DFT results

O vacancy in the near-interface region of amorphous Al<sub>2</sub>O<sub>3</sub> on (001)-oriented bixbyite In<sub>2</sub>O<sub>3</sub>, 5.2 Å into the amorphous Al2O3 from interface 1
functional: HISS
remark: one site in one model; shallow levels aren't counted; the defect moves or rebonds away from this site; a nearby site is lower; a lower state of another sort isn't counted; a lower structure may be missing
charge state of lowest formation energy with E<sub>F</sub> at the VBM of In<sub>2</sub>O<sub>3</sub> in the bixbyite structure: 2 e
stable charge state with the Fermi level at the conduction band minimum of bixbyite In<sub>2</sub>O<sub>3</sub>: 1 e